Calculated properties

| Formula | System | Method | Remark | Result |
|---|---|---|---|---|
| SnF₄ on hydroxylated α-cristobalite SiO₂(101) with 4.9 Q3 silanols per nm² | molecular adsorbate, areal density 0.61 nm⁻² | rev-vdW-DF2//r2SCAN+rVV10 | the same calculation in r2SCAN+rVV10 missed its lab check | adsorption energy, negative when adsorption is favourable -1.32 eV |
| Pt(MeCp)Me3 adsorbed on amorphous HfO2 with 6.7 OH per nm² | molecular adsorbate, areal density 0.84 nm⁻² | HSE06-D3//r2SCAN+rVV10 | not checked against measurements; one small patch, and a learned potential made the glass | adsorption energy, negative when adsorption is favourable -1.33 eV |
| H₂Se adsorbate on a bare α-Al₂O₃(0001) slab | molecular adsorbate, areal density 0.73 nm⁻² | HSE06-D3//r2SCAN+rVV10 | not checked against measurements; at best metastable, as a reacted form is lower in r2SCAN+rVV10 | adsorption energy, negative when adsorption is favourable -1.07 eV |
| MoO₂Cl₂ on a Si(100)-(2×1) slab whose dimer atoms each carry one H | molecular adsorbate, areal density 0.85 nm⁻² | CCSD(T)-corrected RPA+rSE//r2SCAN+rVV10 | not checked against measurements; at best metastable, as a reacted form is lower in r2SCAN+rVV10 | adsorption energy, negative when adsorption is favourable -0.48 eV |
| dicobalt hexacarbonyl tert-butylacetylene adsorbed on Ru(0001), with a full layer of H in fcc hollows | molecular adsorbate, areal density 0.63 nm⁻² | rev-vdW-DF2 | not checked against measurements | adsorption energy, negative when adsorption is favourable -0.73 eV |
| H2 adsorbed on Mo(110) precovered with 5.3 Cl per nm² | 1.12 nm² cell | rev-vdW-DF2 | this method missed its lab check on clean surfaces | surface binding energy of the adsorbate, E_b (negative if bound) -0.14 eV |